DFT results

formula, symmetry, system, functional, remark, me* [m0], measured
orthorhombic barium orthosilicate, -, +1.5% biaxial strain in the (010) plane, PBEsol, -, 0.54, -
trigonal Zn5CdSeTe5, P3m1, "+2.4% biaxial strain in the (11-20) plane, other dimensions held", PBEsol, doubtful: the gap is so narrow that the bands may be inverted, 0.07, -
monoclinic SnGe3S2Se2, Pm, -, rev-vdW-DF2, -, 0.73, -
In3Ga5P8, P3m1, -, PBE, -, 0.13, -
SiC, P-6m2, +2.4% biaxial strain in the (0001) plane, rev-vdW-DF2, -, 0.36, "unstrained SiC (α, P63mc): electron mass 0.6 m_e (averaged effective mass)"
rhombohedral LuRbAsI, R3m, -, PBE, -, 0.71, -
tetragonal BaCaHf2O6 (barium calcium hafnium oxide), P4/mmm, -, PBE, -, 0.49, -
orthorhombic SnGeSi2O8, Imm2, -, AM05, -, 0.31, -
orthorhombic Ge2SbS2I3, Cmcm, at 1 GPa, LDA, -, 0.20, -
orthorhombic tantalum pentoxide, Cmmm, +3% shear strain between [010] and [100], PBE, doubtful, 0.44, -
tetragonal Ga2S2Te, I41md, +1.2% biaxial strain in the (001) plane, r²SCAN+D3(BJ), -, 0.43, -
rhombohedral Zn2GaAl3O8 (zinc gallium aluminum oxide), R-3m, -, PBE, -, 0.32, -
orthorhombic ordered Hf0.25Zr0.75O2, Amm2, +2.25% uniaxial strain along [010], PBE, -, 0.86, -
orthorhombic HfGeSi2O8, Imm2, at 5 GPa, AM05, -, 0.39, -
Pb2HfTiO6, P4/mmm, -, PBEsol, doubtful, 0.73, -
monoclinic In2GaAlO6 (indium gallium aluminum oxide), Cm, +0.5% biaxial strain in the (100) plane, PBE, -, 0.22, -
tetragonal lithium hydroxide, P4/nmm, +1% biaxial strain in the (001) plane, r2SCAN, -, 0.66, -
monoclinic ordered MoSe1.75Te0.25, Pm, +3% biaxial strain in the (001) plane, PBE+D3(BJ), -, 0.70, -
trigonal ordered CdSe0.25Te0.75, P3m1, -, PBE, -, 0.05, -
HfSnO4, R-3m, -, TPSS, -, 0.35, -
tetragonal Ca2CdSnF8 (calcium cadmium tin fluoride), P4mm, -, LDA, -, 0.78, -
Ag2In2SeS3, C2, -, r²SCAN+D3(BJ)-ATM, -, 0.12, -
tetragonal barium titanate, P4mm, +0.5% uniaxial strain along [100], GLLB-SC, -, 0.82, unstrained BaTiO3 (P4mm): electron mass 6.5 m_e
orthorhombic ordered Mg0.75Zn0.25F2, Immm, -, GLLB-SC, -, 0.70, -